{"compound": "CsRbCdZnF6", "space_group": "F-43m", "method": "PET-MAD-S 1.6 (machine-learned potential)", "ΔE_f [eV/atom]": -2.79}
{"compound": "Ir1 Lu2 Mg1 O6", "space_group": "R-3", "method": "vdW-DF", "density of states within about 0.2 eV of the Fermi energy [states/eV per atom]": 0.562, "spin polarization near the Fermi level [%]": -60.71, "maximum spin magnetic moment on a single atom [Bohr magnetons]": 0.529}
{"compound": "aluminium sulphide", "space_group": "C2/m", "system": "(001)-plane biaxial strain: -3%, cell clamped out of plane", "method": "HSE06+D3(BJ)", "lowest optical phonon frequency at Γ (imaginary shown as negative) [cm⁻¹]": 27.38}
{"compound": "Ge2 Hf1 Nb2 Zr1", "space_group": "I4mm", "method": "r2SCAN", "ΔE_f [eV/atom]": -0.74}
{"compound": "In1 N4 Sc1 Y2", "space_group": "Cmmm", "system": "(001)-plane biaxial strain: +2.4%, cell clamped out of plane", "method": "PBE0", "computed lowest direct bandgap [eV]": 2.494}
{"compound": "Sc2TaAsO8", "space_group": "Cmmm", "method": "PBEsol", "V/N [A^3/atom]": 11.1}
{"compound": "CaGeP2", "space_group": "I-42d", "method": "HSE06", "V/N [A^3/atom]": 23.1}
{"compound": "C4 Ti4 V3 Zr1", "space_group": "R3m", "method": "PET-OMAD-S (machine-learned potential)", "remark": "without LO-TO splitting", "highest phonon wavenumber at q = 0 (without LO–TO splitting) [cm⁻¹]": 713}